DFT-r2SCAN predicts that Co2Ir3Al4 [Pmmm] (on the lattice of Co2Cu3Al4) has a density of states within about 0.2 eV of the Fermi energy of 0.478 states/eV per atom, a degree of spin polarisation around E_F of -49.43 % and a maximum spin magnetic moment on a single atom of 1.908 μB.
LAK predicts that GeIn2S4 [I-4m2] (pressure: 8 GPa) has a density of states within about 0.2 eV of the Fermi energy of 0.115 states/eV per atom.
DFT (LDA) predicts that Ni3Pd [C2/m] (FM) has a density of states within about 0.2 eV of the Fermi energy of 1.723 states/eV per atom, a Fermi velocity averaged over the Fermi surface of 2.304 10⁵ m/s, a degree of spin polarisation around E_F of -77.67 % and a maximum spin magnetic moment on a single atom of 0.665 μB.
TM predicts that Se4Ti3 [C2/m] has a density of states within about 0.2 eV of the Fermi energy of 0.739 states/eV per atom and a degree of spin polarisation around E_F of 20.88 %.
DFT-r2SCAN predicts that AgCuIr4 [Amm2] (+2.4% axial strain along [010] at fixed cross-section) has a density of states within about 0.2 eV of the Fermi energy of 1.177 states/eV per atom, an energy difference ΔE with respect to the unstrained lattice of 7.977 meV per atom and an applied uniaxial stress (σ > 0 for tension) of 6.463 GPa.
optPBE-vdW gives Co2Pd3Pt4 [C2/m] a density of states within about 0.2 eV of the Fermi energy of 1.105 states/eV per atom, a degree of spin polarisation around E_F of -40.80 % and a maximum spin magnetic moment on a single atom of 1.979 μB.
DFT-HSE06 gives AlScSi2 [P-3m1] a density of states within about 0.2 eV of the Fermi energy of 0.210 states/eV per atom.
DFT-r2SCAN predicts that Nb2TaTiW4 [C2/m] has a density of states within about 0.2 eV of the Fermi energy of 0.959 states/eV per atom.
SG4 gives NbS [P-6m2] (ε_biax = +2.25% in the (0001) plane, all other strains zero) a density of states within about 0.2 eV of the Fermi energy of 0.636 states/eV per atom, a Fermi velocity averaged over the Fermi surface of 5.564 10⁵ m/s, an energy difference ΔE with respect to the unstrained lattice of 18.64 meV per atom and a mean in-plane stress (negative in compression) of 8.716 GPa.
DFT-HSE06 gives Al5Cu2Ni2Rh [P4mm] (ε_biax = +1% in the (001) plane, all other strains zero) a density of states within about 0.2 eV of the Fermi energy of 0.257 states/eV per atom.
DFT-r2SCAN gives CuO2TeTl5 [P4/mmm] a density of states within about 0.2 eV of the Fermi energy of 0.303 states/eV per atom.
PBEsol+SOC gives CoMnPtV [Pmmm] (remark: doubtful) a density of states within about 0.2 eV of the Fermi energy of 0.721 states/eV per atom, a maximum spin magnetic moment on a single atom of 1.991 μB and a maximum absolute m_orb over all atomic sites of 0.065 μB.
r2SCAN+SOC predicts that MoNbSe6W [P3m1] (constrained to the NbWMoS6 lattice) has a density of states within about 0.2 eV of the Fermi energy of 0.297 states/eV per atom.
MS2 gives B2BaPt2 [I4/mmm] a density of states within about 0.2 eV of the Fermi energy of 0.264 states/eV per atom.
DFT-r2SCAN gives Cu6GeSi [Pmm2] (-1% uniaxial deformation along [100]) a density of states within about 0.2 eV of the Fermi energy of 0.262 states/eV per atom, an energy difference ΔE with respect to the unstrained lattice of 0.669 meV per atom and an applied uniaxial stress (σ > 0 for tension) of -1.689 GPa.
DFT-HSE06 predicts that Cu4Si [I4/m] (+0.5% uniaxial deformation along [110]) has a density of states within about 0.2 eV of the Fermi energy of 0.178 states/eV per atom.